DFT results

crystal; symmetry; case; theory; remark; result
Hf2SnS2Se4; P3m1; -3% equibiaxial strain in (0001); r2SCAN+D3(BJ); -; lowest optical-branch frequency at the BZ center (negative for an imaginary mode) 17.78 cm^-1
ordered Ca0.25Sr0.75S; P4/mmm; +1.5% equibiaxial strain in (100); DFT (r2SCAN); -; volume 27 Å3/atom
ordered Cd0.75Zn0.25S; P3m1; -; DFT (PBEsol); -; "lowest optical-branch frequency at the BZ center (negative for an imaginary mode) 35.02 cm^-1; mean phonon thermal conductivity κ_ph at a temperature of 300 K 8.418 W/m·K; κ_L perpendicular to c at 300 K 8.601 W/m·K; c-axis phonon thermal conductivity κ_ph at T = 300 K 8.050 W/m·K; directionally averaged lattice thermal conductivity at 300 K without isotope scattering 8.753 W/m·K"
NbGa; Cmcm; -1% equibiaxial strain in (010); DFT (PBEsol); -; volume 16 Å3/atom
Mg3Se2Te; Imm2; -; DFT (r2SCAN); -; volume 29 Å3/atom
CsNa2As; R3m; -; DFT (PBEsol); -; "stiffness matrix element C13 2.24 GPa; stiffness matrix element C33 21.76 GPa; stiffness matrix element C44 2.31 GPa; Poisson's ratio (Voigt–Reuss–Hill average) 0.280"
Sc4Ir2Au; R-3m; -; MACE-MPA-0 (machine-learned potential); -; enthalpy of formation -0.8 eV/atom
MgYAuGa; F-43m; [110] axis strained uniaxially by +1%; r2SCAN+SOC; doubtful; "DOS within ~0.2 eV of E_F 0.319 states/eV per atom; average band velocity magnitude at E_F 8.621 10⁵ m/s"
TaNi; P4/mmm; on the lattice of TaPd; DFT (r2SCAN); -; "Drude plasma frequency for light polarized along c 5.432 eV; (ρλ)_avg over directions 7.520 10⁻¹⁶ Ω m²; product of resistivity and electron mean free path in the ab plane 6.920 10⁻¹⁶ Ω m²; (ρλ)_c 9.099 10⁻¹⁶ Ω m²"
MgY4Se7; Cm; -; DFT (PBEsol); -; "S-wave velocity of the polycrystalline material 2.498 km/s; Debye temperature (elastic) 286.3 K"
HfAu2Zn; Fm-3m; -; hybrid DFT (HSE06); -; enthalpy of formation -0.5 eV/atom
SrAg4; I4/mmm; -; DFT (PBEsol); -; "lowest optical-branch frequency at the BZ center (negative for an imaginary mode) 22.67 cm^-1; phonon contribution to the basal-plane electrical resistivity at 300 K 11.60 μΩ·cm; phonon-limited electrical resistivity ρ_c at 300 K 13.25 μΩ·cm; total EPC strength λ 0.375; electronic MFP λ_e (T = 300 K) 11.28 nm"